Simulation summary

| compound | symmetry | functional | result | measured |
|---|---|---|---|---|
| F5 K3 Zn1 | I4/mcm | r2SCAN shifted to the HSE06 gap | refractive index at long wavelengths 1.42; electronic permittivity 2.01; refractive index at 589 nm 1.42; birefringence at long wavelengths 0.004; birefringence at 589 nm 0.005; Abbe number 92 | - |
| BaSO4-type NaBH4 | - | r2SCAN shifted to the HSE06 gap | refractive index at long wavelengths 1.57; electronic permittivity 2.46; refractive index at 589 nm 1.59; birefringence at long wavelengths 0.008; birefringence at 589 nm 0.008; Abbe number 48 | NaBH4 (Fm-3m): refractive index 1.547 (at 589 nm) |
| Ag1 Cs5 O2 Po1 | P4/mmm | r2SCAN+rVV10 shifted to the HSE06 gap | refractive index at long wavelengths 1.93; electronic permittivity 3.74; refractive index at 589 nm 2.04; birefringence at long wavelengths 0.075; birefringence at 589 nm 0.110; onset of direct absorption at 1 per μm 2.82 eV | - |
| Mo1 O33 Ta12 | C2 | r2SCAN shifted to the HSE06 gap | refractive index at long wavelengths 2.07; electronic permittivity 4.30; refractive index at 589 nm 2.13; birefringence at long wavelengths 0.066; birefringence at 589 nm 0.072; Abbe number 27 | - |